DFT results

Within r2SCAN meta-GGA, a neutral vacancy on the Sn sublattice (site 1 of 3) in SnSi3 (space group Pm) (24-atom cell) is found to have a mean outward relaxation of the nearest neighbours around the defect of -0.763 angstrom and a displacement d_max of the most displaced host atom of 2.473 angstrom.
A (100)-oriented film of MgY4In3 (about 10 Å thick ({110} on the underlying cubic axes)) was studied in HSE12s, where its workfunction equals 3.71 eV.
The (010) surface of La2WO6 (space group Pmn21) (8.8 Å film) was studied in HSE06 hybrid DFT, where its average nearest-neighbour interatomic distance equals 2.013 angstrom, its film thickness measured between the outermost atomic centers equals 8.071 angstrom and its minimum atomic pair distance r_min equals 1.713 angstrom.
SrPb2SnO (space group P4/mmm) was studied in SevenNet-l3i5 (machine-learned potential), where its mean atomic volume equals 26.9 Å3/atom.
A neutral Ga-on-In antisite defect in InGaAl2N4 (space group C2/m) (32-atom cell, from the pure elements) was studied in SCAN+rVV10 (remark: doubtful: it includes the strain energy of another functional's geometry), where its E_f equals -0.93 eV.
A (11-20) slab of CaCu2Al (space group R3m) (10.4 Å film) was studied in DFT-LDA, where its density of states within about 0.2 eV of the Fermi energy equals 0.573 states/eV per atom.
Cs2Li2CdHgSe4 (space group C222) was studied in HSE06 hybrid DFT, where its computed energy band gap equals 2.14 eV.
An ultrathin sheet of MnTeMoO6 was studied in DFT (PBEsol), where its length of lattice vector a equals 5.037 angstrom, its cell length b equals 5.303 angstrom and its out-of-plane distance between the outermost atoms equals 7.616 angstrom.
Hf substituting for Sc in Sc2Ru3Ni (space group R-3m) (1 in 8) was studied in r2SCAN+rVV10, where its energy of substitution equals 0.08 eV.
An ultrathin sheet of Pb2HgO2Cl2 (space group C2/m) (1 layer) was studied in rev-vdW-DF2, where its conduction band minimum below the vacuum level equals 3.43 eV.
Within HSE06 hybrid DFT, Bi substituting for As in Cu3AsSe4 (space group I-42m) (1 in 4) is found to have a density of states within about 0.4 eV of the Fermi energy of 0.123 states/eV per atom.
Within HSE06 hybrid DFT, a neutral Mo-on-Pd antisite defect in Hf3Mo2Pd (space group Cmmm) (24-atom cell, from the pure elements) (remark: doubtful: it includes the strain energy of another functional's geometry) is found to have an E_f of 2.56 eV.
Within HSE06 hybrid DFT, a (100)-oriented film of FePd2Cu (about 8 Å thick ({110} on the underlying tetragonal axes), with Ni for the outermost Cu) (remark: doubtful: the cells may be in different spin or electronic states, so their differences needn't come from the stated change) is found to have a density of states within about 0.2 eV of the Fermi energy of 0.243 states/eV per atom, a spin polarization ratio near the Fermi energy of -9.18 % and a largest local spin magnetic moment μ_spin of 3.596 Bohr magnetons.
MgSnP (space group R-3m) was studied in PET-MAD-S 1.6 (machine-learned potential) (remark: without LO-TO splitting), where its ω_max(Γ) equals 361 1/cm.
Within r2SCAN meta-GGA, SrZn2AlGe (space group C2) is found to have a density of states within about 0.4 eV of the Fermi energy of 0.207 states/eV per atom.
A neutral vacancy on the Ru sublattice in Ta2NbRu (space group Fm-3m) (32-atom cell) was studied in MVS, where its density of states within about 0.4 eV of the Fermi energy equals 0.770 states/eV per atom.
Within DFT (PBEsol), a neutral Cu vacancy (9-fold site) in TiCu2Al3 (space group Pm) (24-atom cell, from the pure elements) is found to have an E_f of 0.94 eV.
The (100) surface of Hf3Zr2Mn (space group Cmmm) (7.3 Å film) was studied in r2SCAN meta-GGA, where its workfunction equals 4.19 eV.
Within PET-OMAD-S (machine-learned potential), Sc3Sn4Si (space group P-6) is found to have a polycrystalline shear modulus in the Voigt-Reuss-Hill approximation of 15.58 GPa, a VRH Young's modulus of 43.31 GPa, a maximum zone-centre phonon frequency ω_max of the modelled cell of 263.5 1/cm, a Poisson's ratio (Voigt–Reuss–Hill average) of 0.390, a longitudinal wave velocity of the polycrystalline aggregate of 3.791 km s⁻¹ and a transverse sound velocity vt of the polycrystalline aggregate of 1.612 km s⁻¹.
La2CoRh3Pt6 (space group C2/m) was studied in SevenNet-0 (machine-learned potential) (remark: not the ground state), where its transverse sound velocity vt of the polycrystalline aggregate equals 1.951 km s⁻¹ and its Debye characteristic temperature from elastic data equals 248.0 K.
Within r2SCAN meta-GGA, Ga3SiCP3 (space group Pm) is found to have an average distance from P to its 4 nearest neighbors of 2.314 angstrom.
HfTi3Zn4 (space group P4/mmm) was studied in r2SCAN meta-GGA, where its computed HOMO-LUMO gap equals 0.000 eV.
Bi substituting for Mg in magnesium fluorotitanate (space group R-3) (1 in 4) was studied in r2SCAN+D3(BJ)-ATM, where its cell spin magnetic moment equals 1 Bohr magnetons and its largest local spin magnetic moment μ_spin equals 0.269 Bohr magnetons.
The (100) surface of CuSn4 (space group P4/nbm) (9.4 Å film) was studied in DFT (PBEsol), where its density of states within about 0.2 eV of the Fermi energy equals 0.477 states/eV per atom.